First-principles data

Task: estimate the r²SCAN+U result for V2Li3O5 (No. 70).
Answer: maximum on-site magnetic moment 1.44 μB, saturation magnetization 0.00 T and energy by which FM order is favored over the best competing order -9 meV per magnetic atom

Task: estimate the r²SCAN+U+rVV10 result for NbCoBr6 (No. 5) (remark: the magnetic order is undecided).
Answer: maximum on-site magnetic moment 2.63 μB, saturation magnetization 0.10 T and energy by which FM order is favored over the best competing order 1 meV per magnetic atom

Task: estimate the GGA-PBE result for Ir7Yb4Sb6 (No. 229).
Answer: maximum on-site magnetic moment 0.17 μB, saturation magnetization 0.02 T, magnitude of the spin polarisation P at the Fermi energy 52 % and energy by which FM order is favored over the best competing order 1 meV per magnetic atom

Q: What does GGA-PBE give for CrCsCl4 (No. 15)?
A: The maximum on-site magnetic moment is 2.63 μB, the saturation magnetization is 0.15 T and the energy by which FM order is favored over the best competing order is 0.0 meV per magnetic atom.